Calculated properties

Calculations on a surface Ir atom (bonded to 9 Ir, and to 2 C of the adsorbate; 0.1 Å above the adsorbate-free surface's top heavy atom; one of 2 alike) beside intact adsorbed pyridine on adsorbate-free Ir(111) (adsorption density 0.98 nm⁻²) with r2SCAN ΔSCF on r2SCAN+rVV10 geometries (remark: its lab check passed, but had no case like this) yield an Ir 4f7/2 core-level binding energy relative to EF (calibrated against one experimental peak) of 60.61 eV, an Ir 4f7/2 chemical shift referenced to the substrate's own Ir 4f7/2 line of -0.20 eV, an Ir 4f7/2 core-level shift excluding final-state screening, relative to the same line of the substrate of -0.38 eV and a final-state relaxation term in BE(Ir 4f7/2) − BE(substrate Ir 4f7/2) of 0.18 eV.